First-principles data

1. GaInScN₃ (space group Imm2), ε_biax = +2.4% in the (001) plane, all other strains zero: GGA-PBEsol (remark: doubtful) static relative permittivity 13.4
2. Si₂CO₂ (space group I4̄m2): PBE+D3(BJ) static relative permittivity 6.8
3. InSc₅N₆ (space group C2/m): GGA-PBEsol (remark: doubtful) static relative permittivity 48.0
4. AlLiO₂ (space group P4₁2₁2), ε_biax = +1.6% in the (001) plane, all other strains zero: GGA-PBEsol static relative permittivity 6.4
5. Pt₂SnS₆ (space group P3̄1m), (0001) plane strained biaxially by -1%: PBE+D3(BJ) (remark: doubtful) static relative permittivity 14.0
6. dolomite CaMgC2O6 (space group R-3): GGA-PBEsol static relative permittivity 7.8; vs experiment: static permittivity 6.8 (dolomite, mean value for natural mineral)
7. PdNa₂C₂ (space group P3̄m1): GGA-PBEsol (remark: doubtful) static relative permittivity 12.5
8. GaInCdS₄ (space group P222): GGA-PBEsol static relative permittivity 9.8
9. Ge3N4 (space group P31c), +1% biaxial strain in the (0001) plane: DFT-LDA static relative permittivity 9.7; vs experiment: Ge3N4 (phase not stated): static permittivity 6.5 (film)
10. GaP (space group F4̄3m), in the unit cell of GaAs: PBE+D3(BJ) (remark: doubtful) static relative permittivity 15.4; vs experiment: unstrained GaP (zincblende, F-43m): static permittivity 11.1 (300 K)
11. zircon-type LuVO4 (space group I41/amd): GGA-PBEsol static relative permittivity 11.9
12. Ti₂Si₃C₅ (space group R3m), in the unit cell of Zr₂Si₃C₅: GGA-PBE (remark: doubtful) static relative permittivity 20.3
13. TiO₂ (space group Fd3̄m), P = 4.5 GPa: GGA-PBE static relative permittivity 6.6; vs experiment: TiO2 (rutile, P42/mnm) at ambient pressure: static permittivity 173 (single crystal, along the principal crystal axis)
14. ReO3-type AlF₃, (111) plane strained biaxially by +0.75%: GGA-PBEsol static relative permittivity 4.8; vs experiment: unstrained AlF3 (R-3c): static permittivity 6
15. MgKP (space group P4/nmm): GGA-PBEsol static relative permittivity 11.3
16. Ga₆P₅As (space group P3m1): GGA-PBEsol (remark: doubtful) static relative permittivity 12.7